Computed values

Pb4Te3S (Pm-3m) by HSE06 (remark: doubtful: it includes the strain energy of another functional's geometry) -> E_mix (ref. PbTe and PbS, both Fm-3m) 63.72 meV per atom
Pb4TeS3 (Pm-3m) by GGA-PBE (remark: doubtful: the cell and its end members may not have kept one structure) -> E_mix (ref. PbTe and PbS, both Fm-3m) 70.14 meV per atom